When TiCo3Ga4 (P4/mmm, no. 123) (on the lattice of MnCo3Ga4) is calculated with hybrid DFT (HSE06) (remark: doubtful: a control may not isolate what it is meant to, or may not be quite as described), the average DOS within approximately ±0.2 eV of the Fermi level is 0.315 states/eV per atom.